First-principles data

According to rev-vdW-DF2, the band of the antisymmetric C-H stretch of CH2 bonded to C and O (the lower in wavenumber of 2 such; one mode per cell) at the reacting site after the step O-HfCl3* + glycol → O-HfCl2(OCH2CH2OH)* + HCl (earlier: HfCl4 binds at O-H and loses Cl as HCl) on α-cristobalite SiO2(101) with 4.9 single silanols per nm² (1.6 nm² cell) (remark: not checked against measurements; the product may have lower forms) has an infrared intensity (per cell, field normal to the surface) of 7.8 km/mol.